Computed values

One impact of a neutral 25 eV Ar atom on initially clean buckled-dimer Si(100)-p(2×2) with 13.5 F atoms added per nm² (normally incident, aimed 0.72 Å from F at height 1.0 Å and 1.81 Å from Si at depth 0.2 Å, substrate temperature 0 K, depths relative to the highest substrate atom, negative above it) was studied in r2SCAN molecular dynamics (remark: one trajectory, not a mean), where its increase in potential energy at t = 41 fs equals 8.26 eV, its increase in potential energy at t = 55.1 fs equals 10.55 eV, its increase in potential energy at t = 105 fs equals 16.98 eV, its increase in potential energy at t = 158.2 fs equals 13.61 eV, its increase in potential energy at t = 185.2 fs equals 13.35 eV and its increase in potential energy at t = 238.8 fs equals 11.40 eV. One impact of a neutral 25 eV Ar atom on chlorinated monoclinic HfO2(-111), with 2.3 terminal Cl and 6.9 bridging Cl per nm² (incident along the normal, aimed at a point 0.1 Å from the highest atom, which is Cl, on a line that passes 0.07 Å from Cl 2.1 Å above the top and 0.70 Å from Hf 0.2 Å below the top, slab at 0 K, depths below the host's highest atom, negative above it) was studied in r2SCAN molecular dynamics (remark: one trajectory, not a mean), where its increase in potential energy at t = 78.6 fs equals 13.86 eV, its increase in potential energy at t = 115.4 fs equals 14.09 eV, its increase in potential energy at t = 154.4 fs equals 13.17 eV, its increase in potential energy at t = 193.4 fs equals 14.21 eV, its increase in potential energy at t = 235.4 fs equals 11.94 eV and its increase in potential energy at t = 319.4 fs equals 10.69 eV. One impact of a neutral 4 eV Xe atom on bare (111) face of Pt (target at 0 K, bombarded at 45° to the normal, line of incidence 1.61 and 1.20 Å from two Pt atoms in the top surface plane, depth zero at the highest host atom, negative on the vacuum side) was studied in r2SCAN molecular dynamics (remark: one trajectory, not a mean), where its increase in potential energy at t = 502.8 fs equals 0.55 eV. One impact of a neutral 8 eV He atom on bare W(100) (incident along the normal, on a line that passes 0.93 Å from W at the top and 1.44 Å from W 1.5 Å below the top, slab at 0 K, depths below the host's highest atom, negative above it) was studied in r2SCAN molecular dynamics (remark: one trajectory, not a mean), where its increase in potential energy at t = 90.5 fs equals 0.26 eV. The recoil ejection of F from the surface of Si0.5Ge0.5(100)-(2×1), with one H on each dimer atom, then modified (H replaced by F: 0.8 per nm²) (kick along the outward normal to the F atom, which has 1 F-Si bond to the surface and lies 0.06 Å below the highest atom, 1.22 nm² cell at 0 K, one trajectory after a recoil of 6.773 eV) was studied in r2SCAN molecular dynamics, where its increase in potential energy at t = 6.77 fs equals 1.50 eV, its increase in potential energy at t = 14.83 fs equals 3.11 eV, its increase in potential energy at t = 23.83 fs equals 4.18 eV, its increase in potential energy at t = 35.83 fs equals 5.02 eV, its increase in potential energy at t = 49.33 fs equals 5.46 eV and its increase in potential energy at t = 64.33 fs equals 5.56 eV. Within r2SCAN molecular dynamics, the recoil ejection of NH from the surface of β-Si3N4(0001) with 6.0 F and 6.0 NH per nm² (kick 50° from the outward normal at a random open azimuth to the group NH as a whole, which has 2 N-Si bonds to the surface and whose N lies 1.32 Å below the highest atom, 1.50 nm² cell at 0 K, one trajectory after a recoil of 11.63 eV) is found to have an increase in potential energy at t = 106.51 fs of 8.65 eV. Within r2SCAN molecular dynamics, one impact of a neutral 25 eV Ar atom on bare (111) face of Cu (incidence along the surface normal, impact parameters of 1.39 Å and 1.43 Å with respect to two first-layer Cu atoms, surface temperature 0 K, depth counted downward from the top host atom) (remark: one trajectory, not a mean) is found to have an increase in potential energy at t = 1.2 fs of -0.03 eV, an increase in potential energy at t = 7.1 fs of 0.01 eV, an increase in potential energy at t = 13 fs of 0.37 eV, an increase in potential energy at t = 19.1 fs of 1.90 eV, an increase in potential energy at t = 25.5 fs of 7.25 eV and an increase in potential energy at t = 30.1 fs of 13.23 eV. One impact of a neutral 5 eV Ar atom on (0001) facet of a graphite crystal (target at 0 K, bombarded at 60° to the normal, line of incidence 1.38 and 1.31 Å from two C atoms in the top surface plane, depth zero at the highest host atom, negative on the vacuum side) was studied in r2SCAN molecular dynamics (remark: the total energy wasn't well conserved; one trajectory, not a mean), where its increase in potential energy at t = 88.4 fs equals 0.88 eV, its increase in potential energy at t = 119.6 fs equals 0.64 eV, its increase in potential energy at t = 135.2 fs equals 0.68 eV, its increase in potential energy at t = 150.7 fs equals 0.59 eV, its increase in potential energy at t = 181.9 fs equals 0.24 eV and its increase in potential energy at t = 223.5 fs equals 0.13 eV.